First-principles data

orthorhombic Sr2ZnS3 [Pnma] | DFT-r2SCAN | ρ_calc 3.94 g/cm³ | ΔE vs. competing phases 36 meV atom⁻¹ | cohesive energy Ec 4.25 eV/atom
monoclinic Mn3Ga2O8 [C2/m] | r2SCAN+U | formation energy -2.0 eV/atom
orthorhombic CaAg2GeSe4 [I222] | r2SCAN+rVV10 | ρ_calc 5.49 g/cm³ | ΔE vs. competing phases 45 meV atom⁻¹ | cohesive energy Ec 3.64 eV/atom
orthorhombic Li2LaAu [Pmmn], (101) surface | DFT-r2SCAN | work function 2.9 eV
TiV2O4 [Fd-3m] | r2SCAN+rVV10 | volume per atom 11 Å³ per atom
orthorhombic Ag2CdSiSe4 [Pmn21] | HSE06+D3 | formation energy -0.4 eV/atom
orthorhombic CsCuZrSe3 [Cmcm] | DFT-r2SCAN | ρ_calc 5.36 g/cm³ | ΔE vs. competing phases -76 meV atom⁻¹ | cohesive energy Ec 4.32 eV/atom
tetragonal Mn8Rh [I4/mmm] | DFT-r2SCAN | bulk modulus 89 GPa